Crystal & Space group & System & Method & Work function [eV] \\
\hline
tetragonal ScPt₂In & P4/mmm & (110) face, t_film = 12.1 Å & SCAN+rVV10 & 4.43 \\
monoclinic Sc₅AsSe₅ & C2/m & (100) face, t_film = 5.7 Å & PBEsol & 3.85 \\